formula; space group; case; functional; remark; result
BaBi5; Immm; -; PBEsol; doubtful: it relaxed to a cell whose proportions differ from the given one's by over 8%; frequency of the lowest Γ-point optical mode (negative values denote imaginary frequencies) 38.69 1/cm
In5N3P2(11-20) surface; R3m; 7.5 Å film; HSE06; -; CBM depth below vacuum 4.45 eV
CuTa2O6; P-1; -; r2SCAN; doubtful: it includes the strain energy of another functional's geometry; formation energy from the elements -2.49 eV per atom
Ta3S5; P1; point defect Cl_S (site 10 of 10), 10% Cl; GAM; doubtful; "total spin moment per cell 0.000 Bohr magnetons; largest single-site spin moment (m_max) 0.000 Bohr magnetons"